Computed values

When ZrO(NO3)2 (P21/c) is calculated with r2SCAN+rVV10, the volume is 12 Å³ per atom.

When CoFe3Ge4La2 (No. 21) is calculated with DFT (PBEsol), the volume is 17 Å³ per atom.

We ran r2SCAN meta-GGA on SrW3 (P-3m1) and found that its volume is 27 Å³ per atom.

When Sr2CrOsO6 (P21/m) is calculated with r2SCAN+U, the volume is 12 Å³ per atom.

When In2O4Sn (No. 14) is calculated with r2SCAN+rVV10, the volume is 15 Å³ per atom.

When Ba2MnF7 (P-1) is calculated with r2SCAN+U, the volume is 16 Å³ per atom.

When F8PdZr (No. 14) is calculated with r2SCAN+rVV10, the volume is 12 Å³ per atom.

We ran r2SCAN meta-GGA on Pt2O3 (platinum(III) oxide) (No. 10) and found that its volume is 12 Å³ per atom.

We ran r2SCAN meta-GGA on InMgSi (No. 63) and found that its volume is 22 Å³ per atom.

We ran r2SCAN meta-GGA on AsFe4GeLa8N12P2Ti4 (No. 25) and found that its volume is 16 Å³ per atom.

When Au3F4IrO (No. 4) is calculated with r2SCAN meta-GGA, the volume is 16 Å³ per atom.

We ran r2SCAN+U+rVV10 on CuFeGaGeO6 (No. 8) and found that its volume is 11 Å³ per atom.